Computed values

1. (001)-oriented InGa<sub>2</sub>AlO<sub>6</sub> surface in C2/c, 10.4 Å thick layer: vdW-DF2 ionization potential 7.05 eV
2. Fe<sub>3</sub>CoPt<sub>4</sub> in P4/mmm: EAM (force field) bulk modulus 218 GPa
3. (100)-oriented RuCo<sub>2</sub>Cu surface in I-4m2, 7.0 Å thick layer: rMS-RPBEl density of states within about 0.2 eV of the Fermi level 0.698 states/eV per atom, spin polarisation near the Fermi level -3.55 %, largest spin moment on one atom 2.051 μB
4. Ti<sub>2</sub>Al, (010) film, ca. 9 Å thick: PBEsol computed band gap 0.00 eV
5. Y<sub>3</sub>IrAl<sub>3</sub>SnGe in P3, neutral C<sub>i</sub>, 27-atom cell, chemical potentials of the pure elements: vdW-DF3-opt2 (remark: doubtful: it includes the strain energy of another functional's geometry) formation energy 1.34 eV
6. YZnGa<sub>5</sub> in P4/mmm, neutral V<sub>Zn</sub>, 28-atom cell, chemical potentials of the pure elements: PBEsol formation energy -0.02 eV
7. CuCdHgGaSe<sub>4</sub> in C2: PBEsol volume 24.9 Å³/atom
8. (100)-oriented Y<sub>2</sub>Sc<sub>2</sub>Ge<sub>2</sub>N surface in I4/mmm, 6.4 Å thick layer: LDA density of states within about 0.2 eV of the Fermi level 0.830 states/eV per atom
9. InBiS, Se<sub>S</sub> in a sheet, sublattice concentration 1/12: PET-OMAD-S (machine-learned potential) substitution energy 0.08 eV
10. Sn5Si3C4Ge4 in Cm: LDA density of states within about 0.4 eV of the Fermi level 0.095 states/eV per atom
11. Co<sub>5</sub>NiSe<sub>8</sub> in I-4m2, neutral V<sub>Co</sub> (6-fold site), 28-atom cell, chemical potentials of the pure elements: MACE-MPA-0 (machine-learned potential) formation energy 1.52 eV
12. (110)-oriented Ag<sub>4</sub>Cu surface in Pmmm, 4.5 Å thick layer: PBEsol surface energy 1.08 J/m2